Computed values

r²SCAN on HSE06 geometries run on bixbyite In2O3, N_O-Zn_In pair, charge +3, spin 1/2, on the In site with 6 O at a mean 2.19 Å, about C1 symmetry, nucleus: In with 6 O at 2.11 to 2.29 Å, 3.1 Å from the atom with the most spin (remark: the isotropic part lacks core polarization) finished: A_iso(¹¹⁵In) = 103 MHz, axial component of the ¹¹⁵In hyperfine tensor, (A∥ − a_iso)/2 = 6.20 MHz